With binary-encounter-Bethe (BEB) theory on G0W0 levels//ωB97X-D3(BJ), we obtain for gaseous TeOCl (name: chlorooxotellurium) (remark: this method missed its lab check) a peak total electron-impact ionization cross section of 9.64 Å².